Calculated properties

Formula & Space group & Case & Theory & Remark & E$_{surf}$ [J m-2] \\
\hline
AgCuNiSn & R-3m & (10-10) surface, 3.8 Å film & PET-OMat-S (machine-learned potential) & - & 1.00 \\
K$_{3}$InBr$_{4}$ (potassium indium bromide) & I4/mmm & (100) face, 16.3 Å thick film & HSE03 & doubtful: it includes the strain energy of another functional's geometry & 0.09 \\
Ti5WGe2Si2 & Cmmm & (100) surface, 3.5 Å film & HSEsol & doubtful: it includes the strain energy of another functional's geometry & 2.12 \\
intermetallic Mg$_{4}$Y$_{5}$Zn & P4/mmm & (101) face, 10.8 Å thick film & vdW-DF3-opt1 & doubtful: it includes the strain energy of another functional's geometry & 1.15 \\
intermetallic SrZn$_{2}$In & R3m & (11$\bar{2}$0) face, 4.4 Å thick film & rev-vdW-DF2 & doubtful: it includes the strain energy of another functional's geometry & 0.77 \\
intermetallic Sc$_{4}$ZrRh$_{5}$ & P4/mmm & (110) face, 9.1 Å thick film & PET-OMat-S (machine-learned potential) & - & 1.48 \\
Ba2Ti3Se8 & C2/m & (110) surface, 13.2 Å film & MACE-MPA-0 (machine-learned potential) & - & 0.16 \\
intermetallic Ni$_{2}$Sn$_{3}$ & P6$_{3}$/mmc & (0001) face, 6.2 Å thick film & hybrid DFT (HSE06) & doubtful: it includes the strain energy of another functional's geometry & 0.88 \\
CoNiSi (cobalt nickel silicide) & Pnma & (110) face, 5.9 Å thick film & DFT (r2SCAN) & - & 2.14 \\
intermetallic TiMo$_{3}$ & Immm & (010) face, 8.8 Å thick film & PET-OMAD-S (machine-learned potential) & - & 2.75 \\
CdMgSSe & Pmn2$_{1}$ & (100) face, 4.2 Å thick film & hybrid DFT (HSE06) & - & 0.35 \\
CdZn$_{4}$Te$_{5}$ (cadmium zinc telluride) & I$\bar{4}$ & (100) face, 4.9 Å thick film & r2SCAN+D3(BJ)+SOC & doubtful: it includes the strain energy of another functional's geometry & 0.56 \\
intermetallic AuGa & P6$_{3}$/mmc & (10$\bar{1}$0) face, 10.0 Å thick film & r2SCAN+SOC & doubtful: it includes the strain energy of another functional's geometry & 0.80 \\
Zr3ZnN & Cmcm & (110) surface, 9.5 Å film & DFT (r2SCAN) & - & 2.13 \\
TiTa2Ge3Si3 & C2 & (001) surface, 13.3 Å film & DFT-PBEsol & - & 2.39 \\
intermetallic AuAgSn$_{2}$ & P2$_{1}$/m & (010) face, 6.5 Å thick film & sX-LDA & doubtful: it includes the strain energy of another functional's geometry & 0.67 \\
intermetallic UCo & I2$_{1}$3 & (110) face, 13.2 Å thick film & DFT (r2SCAN) & doubtful: the cells may be in different spin or electronic states, so their differences needn't come from the stated change & 2.03 \\
CsKAgSb (cesium potassium silver antimonide) & Ama2 & (110) face, 7.7 Å thick film & hybrid DFT (HSE06) & doubtful: it includes the strain energy of another functional's geometry & 0.40 \\
intermetallic SrCa$_{3}$Cu$_{4}$ & P3m1 & (11$\bar{2}$0) face, 8.3 Å thick film & DFT (r2SCAN) & - & 0.78 \\
intermetallic YNi$_{4}$GaAl$_{2}$ & R$\bar{3}$m & (11$\bar{2}$0) face, 10.0 Å thick film & DFT-PBEsol & - & 1.75 \\
intermetallic Co$_{4}$Pd$_{3}$ & Immm & (100) face, 5.2 Å thick film & DFT-PBEsol & - & 2.24 \\
intermetallic Zn$_{3}$Al & P4/mmm & (110) face, 11.8 Å thick film & r2SCAN+D3(BJ) & - & 1.35 \\
Tl2CdGeS4 & I-42m & (001) surface, 9.7 Å film & SevenNet-l3i5 (machine-learned potential) & - & 0.55 \\
intermetallic La$_{2}$Y$_{3}$ & R$\bar{3}$m & (11$\bar{2}$0) face, 3.6 Å thick film & DFT (r2SCAN) & doubtful: the cells may differ in a second way, such as a distortion that only some of them made, so their differences needn't come from the stated change & 1.02 \\